{"formula": "Nb₂TaMo", "sg": "Fm3̄m", "xc": "DFT-r2SCAN", "volume [Å³/atom]": 17.3}